{"compound": "La3Zn4Sn4", "space_group": "C2/m", "method": "r²SCAN", "maximum ρλ over the transport axes [×10⁻¹⁶ Ω m²]": 44.4}
{"compound": "IrPdB", "space_group": "No. 11", "method": "r²SCAN", "maximum ρλ over the transport axes [×10⁻¹⁶ Ω m²]": 15.4}